CrCeAsS (space group P4/nmm, No. 129) | PET-OMat-S (machine-learned potential) (remark: without LO-TO splitting) | highest Γ-point phonon frequency 312 cm^-1
Ru$_2$TiHfO$_8$ (space group P2/m, No. 10), uniaxial strain ε = -1.2% along [100] | PBEsol | E$_{strained}$ − E$_{unstrained}$ 0.618 meV/atom | uniaxial stress (+ tensile, − compressive) -1.319 GPa
SnSi6 (space group R3m) | PBE | volumetric mass density 3.045 g/cm³ | average distance from each atom to its closest neighbor 2.404 Å | cell length a 3.978 Å | length of lattice vector c 68.58 Å | average nearest-neighbor distance at the 4-coordinate Sn site 2.544 Å
SnZrS$_4$ (space group P$\bar{3}$m1, No. 164) | LDA | V/N 21.3 Å3/atom
CrNiPt2Cd2 (space group R3m) | PBE (remark: not the ground state) | V/N 19.6 Å3/atom
CoNiO$_2$ (space group R$\bar{3}$m, No. 166), fixed PtCoO$_2$ cell | r²SCAN | average v$_F$ 1.437 10⁵ m/s | largest local magnetic moment (spin contribution) 2.539 μB
TiSi2O6 (space group C222), -1% biaxial strain in the (001) plane | rigid-ion Morse (force field) | V/N 15.4 Å3/atom
PbGaAu$_2$Li$_4$ (space group R3m, No. 160) | r²SCAN | computed band gap 0.00 eV
ZrVS4 (space group P-6m2), +1% biaxial strain in the (0001) plane | r²SCAN | density of electronic states g(E) within roughly 0.2 eV on either side of the Fermi level 0.180 states/eV per atom | spin polarization P close to the Fermi level 37.79 % | largest local magnetic moment (spin contribution) 1.086 μB
PdNi$_3$ (space group R$\bar{3}$m, No. 166) | MACE-MPA-0 (machine-learned potential) | formation enthalpy 0.07 eV/atom
Zr$_3$HfSe$_8$ (space group Amm2, No. 38) | PBE0@PBE | computed minimum direct energy gap 2.053 eV
hexagonal ZnS | PBE0@PBE | computed minimum direct energy gap 3.955 eV; vs experimental value: band gap = 3.91 eV (2H, 2 K, gap at Gamma)